When Ag2Sb2MnSe6 (space group C2/m) (on the lattice of Ag2Sb2MnS6) is calculated with PBEsol, the longitudinal sound speed in the polycrystalline material is 4.184 km/s, the transverse wave speed c_T in a polycrystalline solid is 1.905 km/s and the θ_D from elastic constants is 235.0 K.

We ran MACE-MPA-0 (machine-learned potential) on Fe4 Ir1 Ti1 (space group No. 216) and found that its longitudinal sound speed in the polycrystalline material is 5.030 km/s, its transverse wave speed c_T in a polycrystalline solid is 2.903 km/s and its θ_D from elastic constants is 409.9 K.